Calculated properties

Formula; Symmetry; Case; Functional; Remark; Result
TiRuO4; P-421m; (100) plane strained biaxially by +0.5%; LDA; -; "density of states within about 0.4 eV of the Fermi energy 0.483 states/eV per atom; E(ε) − E(0) 0.309 meV atom⁻¹; mean in-plane stress σ_∥ (positive = tensile) 0.887 GPa"
In7N2P3As2; Cm; -; LDA; -; V/N 22.3 Å3/atom
In2GaSb2Bi; Imm2; -4.5% uniaxial strain along [001], other dimensions held; PET-OMat-S (machine-learned potential); -; "E(ε) − E(0) 12.18 meV atom⁻¹; uniaxial stress (tension positive) -2.459 GPa"
Sc3In3GaN7; R3m; (0001) plane strained biaxially by +2.25%; PBE; -; theoretical band gap 0.73 eV
RhCo; R-3m; 12 GPa; PET-OMat-S (machine-learned potential); -; V/N 11.8 Å3/atom
As2CoNiO6; P4mm; -; PBE; doubtful: it includes the strain energy of another functional's geometry; formation energy from the elements -0.73 eV/atom
BiSbTe3; -; freestanding sheet, +1.6% equibiaxial in-plane strain; PBEsol; -; theoretical band gap 0.60 eV
Ge5Si; Imm2; +1.5% biaxial strain in the (001) plane, other dimensions held; LDA; doubtful; m_e* 0.12 m_e